Computed values

| Compound | Symmetry | Case | Theory | Remark | Result |
|---|---|---|---|---|---|
| L12 CrNi3 | Pm-3m | +1% uniaxial strain along [001] | AM05 | - | average DOS within approximately ±0.2 eV of the Fermi level 1.130 states/eV per atom; mean Fermi velocity ⟨vF⟩ 2.063 10⁵ m/s; spin polarization near the Fermi level 81.84 %; maximum site-projected spin moment 2.055 μB; strain energy per atom 0.691 meV/atom; stress along the uniaxial loading direction (positive for tension) 2.081 GPa |
| CaPtPb2O6 | Cmmm | at 7.5 GPa | DFT-LDA | - | average DOS within approximately ±0.2 eV of the Fermi level 0.183 states/eV per atom |
| ZrAl | Cmcm | at the lattice parameters of ZrSi | r2SCAN meta-GGA | - | average DOS within approximately ±0.2 eV of the Fermi level 0.665 states/eV per atom |
| ScZrSi2P2 | P4mm | at the lattice parameters of ScZrSi2As2 | DFT (PBEsol) | doubtful | average DOS within approximately ±0.2 eV of the Fermi level 0.518 states/eV per atom |